Simulation summary

formula, system, theory, remark, result
beta-Si3N4, "Fe_i defect, charge 0, spin 1, about S6 symmetry, nucleus: N with 3 Si at 1.74 to 1.75 Å, 2.48 Å from the atom with the most spin, mean of 6 alike", HSE06, -, net p spin on the atom (in its PAW sphere) 0.006 electrons
N solute at the Σ9(221)[1-10] STGB in fcc Cu, "ground-state solute position, one solute per 0.77 nm² of boundary", r2SCAN, -, shortest N-Cu distance from the solute 1.98 Å; Bader charge of the N solute -1.20 e; Voronoi volume of the N solute 8.3 Å³
full-Heusler Ga2RhLi, "single-crystalline, specularity parameter p = 0, average over crystal orientations", r2SCAN + spin-orbit coupling + a Boltzmann size-effect model, not checked against measurements; its bulk resistivity comes from a calculation that missed its lab check, thin-film resistivity at 295 K (5 nm thick) 24.8 μΩ cm; thin-film resistivity at 295 K (10 nm thick) 20.8 μΩ cm; thin-film resistivity at 295 K (20 nm thick) 18.7 μΩ cm; thin-film resistivity at 295 K (50 nm thick) 17.6 μΩ cm
"Ru(0001), with a quarter layer of O in hcp hollows (2×2)", "surface Ru atom (bonded to 9 Ru, and to C of the adsorbate; 1.1 Å below the adsorbate-free surface's top heavy atom) beside reacted CF2 (split into CF (on Ru) and F (on Ru)), coverage 0.99 per nm²", r2SCAN+rVV10, other products may be lower, shortest bond length Ru-Ru 2.60 Å; longest bond length Ru-Ru 2.75 Å; bond length Ru-C (to the adsorbate) 1.98 Å
free-standing (100) slab of nonpolar orthorhombic (Pbcn) HfO2 with 6 cation layers, "indexed with a = 4.9 Å, b = 5.7 Å, c = 5.2 Å, coverage of 2 H2O per 30 Å² on each surface", HSE06 on r2SCAN+rVV10 geometries, the same calculation in r2SCAN+rVV10 missed its lab check, "surface energy (mean of both faces, relative to the crystal and free H2O at 0 K) -0.01 J/m2; energy change from the bare film (per H2O taken up, negative if favorable) -1.808 eV"
tetragonal polymorph of Hf0.5Zr0.5O2 (P42/nmc) with cerium replacing 18.8% of the host cations, "fully relaxed Hf13Zr13Ce6O64 supercell, one special quasi-random structure", PBEsol, "the same calculation in r2SCAN+rVV10 missed its lab check; the tetragonal cell is distorted, and is tetragonal only on average", mean static permittivity (at fixed strain) 35.7; lowest principal static permittivity (at fixed strain) 28.0; middle principal static permittivity (at fixed strain) 33.8; highest principal static permittivity (at fixed strain) 45.2
α-cristobalite SiO2(101) with 4.9 single silanols per nm², "C atom (in C4H14N3Sn; bonded to 3 H and N; one of 4 alike) of the adsorbed product of the step O-Sn(NMe2)3* + NH3 → O-Sn(NH2)(NMe2)2* + HNMe2 (earlier: Sn(NMe2)4 binds at O-H and loses NMe2 as HNMe2), coverage 0.61 per nm²", r2SCAN+rVV10, the product may have lower forms, shortest bond length C-H 1.09 Å; longest bond length C-H 1.10 Å; bond length C-N 1.46 Å; height above the adsorbate-free surface's top heavy atom 2.2 Å
surface-hydroxylated α-Al2O3(0001) with bridge-bonded OH at an areal density of 15.3 nm⁻², "band of the skeletal bend at CH bonded to two C and Hf (mixed with the skeletal bend at Hf bonded to six C and four O; bend of CH bonded to two C and Hf; the higher in wavenumber of 2 such; one mode per cell) at the reacting site after the step O-H* + Hf(MeCp)2Me(OMe) → O-Hf(MeCp)2(OMe)* + CH4, supercell cross-section 1.4 nm²", PBEsol, "not checked against measurements; the product may have lower forms; rough, from few k-points", "infrared intensity (per cell, summed over both in-plane directions) 5.2 km/mol"